{"compound": "trigonal PtSe8Sn2Ti", "space_group": "P3m1", "system": "neutral O_{i}, 36-atom cell, chemical potentials of the pure elements", "method": "SevenNet-l3i5 (machine-learned potential)", "remark": "doubtful: it includes the strain energy of another functional's geometry", "defect formation energy [eV]": -0.50}